When Mg3HgGe2Se8 (C2) is calculated with DFT (PBE), the mixing energy relative to Hg2GeSe4 and Mg2GeSe4 in the I-4 structure is 0.042 meV atom⁻¹.